First-principles data

formula & functional & remark & result \\
\hline
substitutional Mo impurity at a lattice site 2.2 Å beneath the (110) surface of Ta & rev-vdW-DF2 & this method missed its lab check on pure metals & Mo-for-Ta substitution energy vs. solid molybdenum and tantalum -0.30 eV; energy of the impurity at this site relative to the same kind of site 4.6 Å deep (negative means more stable here) 0.08 eV \\
In in place of one Si atom in the top plane of the Co/Si-terminated CoSi(100) surface & rev-vdW-DF2 & this method missed its lab check on pure metals; the clean slab may be magnetic & In-on-Si defect formation energy E_f (chemical potentials: gas-phase InH3 − 3/2 H2 for In, elemental solid for Si) -1.41 eV \\